r²SCAN predicts that a N_C center (next to 2 Hf and 4 Ta) in TaHfC2 in P4/mmm, tetragonal (x_N = 6.25%) has a lattice constant a of 3.218 Å, a lattice constant c of 4.518 Å, a mean distance from the doped site to its 6 nearest neighbours of 2.324 Å and a change in volume per atom of -0.150 %.